According to GGA-PBEsol, MnCo₃Ga₂ (010) (Cmmm) (11.9 Å thick film) has an E_vac − E_F of 4.88 eV. At the r2SCAN+rVV10 level, Sr₂Au₃Ga₆ (P-62m) (remark: doubtful: it includes the strain energy of another functional's geometry) shows a ΔH_f of -0.54 eV atom⁻¹. According to GGA-PBEsol, the (100) surface of Na2CdSiSe4 (I-4) (10.0 Å film) has an ionization potential of 5.46 eV. At the HSE level, TiNbMo₂N₄ (11-20) (P-6m2) (7.1 Å thick film) shows a calculated E_gap of 0.00 eV. At the r²SCAN level, an Au atom occupying a Pd lattice site (Au_Pd) (site 3 of 4) in Nb₂PtPd₉ (P4/mmm) (1/18 substitution) shows a ΔE_sub of 0.74 eV. At the HSE level, the (001) surface of Pb2O3 (Pnma) (5.9 Å film) shows a calculated E_gap of 2.44 eV. At the GGA-PBEsol level, neutral antisite P on the As sublattice (P_As) (site 1 of 2) in Y₈As₄PSe₃ (R-3m) (supercell of 32 atoms) shows a density of states within about 0.4 eV of the Fermi energy of 0.285 states/eV per atom. At the HSE level, a (10-10)-cut slab of Ti₆Bi₂P (~12 Å thick, indexed on the ordered crystal's axes) (remark: doubtful: the average over energy may be far from the value at the Fermi level itself, and can even change the other way) shows a density of states within about 0.2 eV of the Fermi energy of 0.417 states/eV per atom. According to BLYP, a La atom occupying an Y lattice site (La_Y) in YAu₈Al₂ (C2/m) (1/4 substitution) has a density of states within about 0.4 eV of the Fermi energy of 0.299 states/eV per atom. According to r²SCAN, Hf2ZrC2N (P3m1) has a density of states within about 0.4 eV of the Fermi energy of 0.154 states/eV per atom. At the GGA-PBEsol level, Sr₂NiCu₃Si₂ (11-20) (P3m1) (6.1 Å thick film) shows a surface energy σ of 1.23 J m-2. At the r2SCAN+rVV10 level, a neutral Ni-site vacancy (V_Ni) (site 2 of 5) in TaNi₁₄Ga (P4/mmm) (relative to the pure elements, supercell of 32 atoms) shows a defect formation energy of 1.23 eV.